First-principles data

Ba2Y2LiAg3 in I4mm, -1% uniaxial strain along [001] | r2SCAN (remark: without LO-TO splitting) | highest zone-center phonon 296 cm-1
Ag1 Ba2 Ca6 Zn3 in I4mm | r²SCAN+SOC (remark: doubtful: it includes the strain energy of another functional's geometry) | formation energy -0.15 eV/atom